Simulation summary

Bi₂₅Li₂Mg₂₄Na₂₆Rh (space group #75) | r²SCAN+rVV10 | net magnetic moment μ 0.00 μB/atom